Simulation summary

[r²SCAN+rVV10] α-cristobalite SiO2(101) with 4.9 single silanols per nm², reaction O-Sn(iPr)(NMe2)2* + NH3 → O-Sn(iPr)(NH2)(NMe2)* + HNMe2 (co-reactant's ligand exchange; following O-H* + Sn(iPr)(NMe2)3 → O-Sn(iPr)(NMe2)2* + HNMe2; the grafted Sn is bonded to one O of the surface), 1.63 nm² cell (remark: the saddle covers only part of the step): TS bond length of the new Sn-N bond = 2.13 Å, TS bond length of the new H-O bond = 1.23 Å, TS bond length of the new H-N bond = 1.04 Å, saddle-point distance R(N···H) of the bond broken in the reaction = 1.25 Å, saddle-point distance R(O···H) of the bond broken in the reaction = 1.79 Å, saddle-point distance R(Sn···N) of the bond broken in the reaction = 2.57 Å